DFT results

Compound & Space group & Theory & Remark & Result \\
\hline
Cu$_{2}$KTe$_{2}$ & I4/mmm & r2SCAN meta-GGA & - & net magnetic moment μ 0.0 Bohr magnetons per atom \\
Sr$_{2}$AsF & R-3m & r2SCAN meta-GGA & - & net magnetic moment μ 0.0 Bohr magnetons per atom \\
Fe$_{2}$SrBaO$_{6}$ & P4/mmm & r2SCAN meta-GGA & the magnetic order is undecided & net magnetic moment μ 0.8 Bohr magnetons per atom \\
Gd4N2S3 & Pnnm & DFT (PBE) & - & atomic volume 21 A^3/atom \\
SrCaSeS & P4mm & r2SCAN meta-GGA & - & atomic volume 27 A^3/atom \\
Ca2YMoO6 & P21/c & r2SCAN+U & the magnetic order is undecided & maximum local moment m$_{max}$ 0.54 μ_B; μ_0M_s 0.09 T; energy of the lowest non-ferromagnetic order relative to the ferromagnetic state 0.0 meV per magnetic atom \\
ordered Mg$_{0.4}$Cd$_{0.6}$S & R3m & r2SCAN+rVV10 & - & net magnetic moment μ 0.0 Bohr magnetons per atom \\
KSnBi & P63mc & r2SCAN+rVV10 & - & net magnetic moment μ 0.0 Bohr magnetons per atom \\
zinc hexathiohypodiphosphate (Zn$_{2}$P$_{2}$S$_{6}$) & P-1 & r2SCAN+rVV10 & - & net magnetic moment μ 0.0 Bohr magnetons per atom \\
Ta3BeB8 & Fmm2 & r2SCAN meta-GGA & - & ΔH$_{f}$ -0.5 eV/atom \\
TaNaCs$_{2}$S$_{4}$ & P2$_{1}$/m & an optimally tuned hybrid with spin-orbit coupling & - & calculated energy gap 4.8 eV \\
Ni$_{2}$BaGe & Pmmn & r2SCAN meta-GGA & - & atomic volume 20 A^3/atom \\